Calculated properties

the transition state in the aqueous cleavage of the Al-O bond of [C2H8AlO8]⁺ (SMILES O=C1[O][Al+:1](<-[OH2])(<-[OH2])(<-[OH2])(<-[OH2:2])[O]C1=O, between its mapped atoms) by water (3 further explicit waters, in pure water, water exchange; at this point: Al-O breaks) was studied in ωB97M-V/SMD//B3LYP-D4, where its Al(central)–O(leaving) Wiberg index equals 0.07, its charge of the central Al in Knizia's intrinsic atomic orbital scheme equals 1.55 e and its q_IAO(leaving O) equals -0.74 e.